DFT results

Task: estimate the DFT (PBEsol) result for Mn2Fe5Co (11-20) (space group P-6m2) (t_film = 6.1 Å) (remark: doubtful).
Answer: calculated E_gap 0.00 eV

Task: estimate the LAK result for In incorporated on the Ga sublattice (In_Ga) in BaAu2GaGe (space group I-4m2) (20% In substitution).
Answer: N(E) within ~0.4 eV of E_F 0.439 states/eV per atom

Q: What does r2SCAN meta-GGA give for Bi substituting for Sb in Mg8LaSb6 (space group R-3) (1 in 12)?
A: The unit-cell edge length a is 8.101 Å, the c lattice constant is 21.96 Å, the mean dopant-site bond length (CN = 7) is 3.064 Å and the volume change per atom is 0.524 %.

Q: What does r2SCAN meta-GGA give for Ru4AlGe5 (space group Amm2)?
A: The E_form is -0.14 eV per atom.

Task: estimate the r2SCAN+SOC result for Ag incorporated on the Pt sublattice (Ag_Pt) (site 3 of 4) in Mg2RuPt9 (space group P4/mmm) (1/18 substitution).
Answer: N(E) within ~0.4 eV of E_F 0.847 states/eV per atom

Q: What does DFT (PBEsol) give for Sc5Ru4Pt (space group P4/mmm)?
A: The bulk modulus B_0 is 157 GPa.

Task: estimate the r2SCAN+SOC result for Ti3Mo (space group Fm-3m) (remark: doubtful).
Answer: N(E) within ~0.4 eV of E_F 1.296 states/eV per atom, largest local spin magnetic moment μ_spin 1.063 μB and maximum absolute m_orb over all atomic sites 0.014 μB

Q: What does DFT-LDA give for a (100) film of VWRu (approximately 8 Å thick)?
A: The N(E) within ~0.2 eV of E_F is 0.974 states/eV per atom.

Task: estimate the HSE06 hybrid DFT result for Cl incorporated on the Br sublattice (Cl_Br) in a sheet of CaOBr (1/8 substitution).
Answer: substitution energy -0.47 eV

Q: What does rev-vdW-DF2 give for a neutral Rh antisite on the Ge site (Rh_Ge) in CaPdRhGe2 (space group I-4m2) (cell size N_atoms = 25)?
A: The N(E) within ~0.4 eV of E_F is 0.517 states/eV per atom.

Q: What does PET-OMAD-S (machine-learned potential) give for NiCu2Al (100) (space group I4/mmm) (t_film = 7.0 Å)?
A: The E_surf is 2.05 J m-2.

Q: What does HSE06 hybrid DFT give for a neutral Al antisite on the As site (Al_As) (site 4 of 4) in GaAl3As4 (space group P3m1) (cell size N_atoms = 32)?
A: The calculated highest occupied to lowest unoccupied eigenvalue gap is 0.000 eV.